compound, space group, method, remark, result
MoW₃, P4/mmm, r2SCAN, -, axial strain εa (%) at a volume strain of 1% 0.33; percent change in lattice parameter c per 1% change in volume 0.33
C₂H₉Ag₂N₂S₃Sb, Pc, r2SCAN+rVV10 and r2SCAN, -, elastic modulus c44 9.3 GPa; elastic modulus c55 13.6 GPa; elastic modulus c66 9.3 GPa; elastic modulus c15 -0.7 GPa; elastic modulus c25 0.1 GPa; elastic modulus c35 2.4 GPa
Ba2NiPtO6, P-3m1, r2SCAN+U + SOC, "The undoped crystal's own electrons and holes change the coefficient by 10 μV/K or more up to 10¹⁹ per cm³ at 900 K, and the second set's often at heavier doping and lower temperature too. Those values, of which some even have their sign reversed, hang on the gap, and on giving electrons and holes the same relaxation time. HSE06 gives these bands a gap of 2.47 eV; The holes are so heavy that they may hop rather than move in bands, which the calculation assumes", 600 K intrinsic carrier concentration 9e+15 cm⁻³; 900 K intrinsic carrier concentration 8.6e+17 cm⁻³
SnBe₂SiAs₄, I4̄, r2SCAN, -, longitudinal piezoelectric e constant maximised over direction 0.13 C/m²; maximum longitudinal piezoelectric coefficient d33* 1.0 pC/N; maximum shear piezoelectric response d_shear 1.7 pC/N; hydrostatic d coefficient magnitude 0.0 pC/N; piezoelectric voltage constant g33 maximized over crystal orientation 9.2 mV m/N; maximum k_t² 0.1 %